Calculated properties

KHgInCl6 (space group P-31c) | r²SCAN+rVV10 | Hg-site V_zz: 2.69 ×10²¹ V/m² | quadrupole asymmetry parameter for mercury: 0.00
kesterite-type Cu₂ZnSnS₄, geometry optimized with r2SCAN | G₀W₀@r²SCAN, plus r²SCAN's shift by spin-orbit coupling | calculated lowest direct bandgap: 1.17 eV
Na₂Se₂O₇ (space group P1̄, no. 2), at T = 300 K | r²SCAN | frequency below which phonons contribute 90% of κ_L: 347 cm-1
GaP/Si(001) interface containing Br interstitials, areal density 1.69 × 10¹⁴ cm⁻² | HSE | segregation energy from bulk Si: -0.30 eV